Calculated properties

According to SevenNet-0 (machine-learned potential), Ta$_{6}$PdPt (Pm$\bar{3}$) (ε = +1.6% along [111], all other strain components zero) has an elastic strain energy of 3.116 meV atom⁻¹ and a uniaxial tensile stress (negative in compression) of 3.546 GPa.
At the PET-OMat-S (machine-learned potential) level, ordered Hf$_{0.2}$Ti$_{0.8}$C (R$\bar{3}$m) (+1.5% strain applied along the [11$\bar{2}$0] axis) shows an elastic strain energy of 2.838 meV atom⁻¹ and a uniaxial tensile stress (negative in compression) of 5.734 GPa.